Calculated properties

Compound & System & Functional & Remark & net Hf GPC at 100 °C [atoms/nm²] & net Si GPC at 100 °C [atoms/nm²] \\
\hline
thermal ALD of HfSi on Si-terminated HfSi(210) (axes b < c < a) from Hf(N(CH3)2)4, then SiH3N(CH3)2 & doses: 10 Pa for 2 s then 100 Pa for 10 s, with 5 s purges & a mean-field microkinetic model on r2SCAN+rVV10//rev-vdW-DF2 (worse than guessing on published processes) & this model missed its lab check; growth from the precursor alone may be false; the model has no sink for the precursor's carbon, so any that stays limits growth; saturation is unsure, as dense layers rebuild the surface; no growth of HfSi, with solid Si3N4 favoured; that may be false, as this functional puts deposition too far uphill & 0.00 & 0.00 \\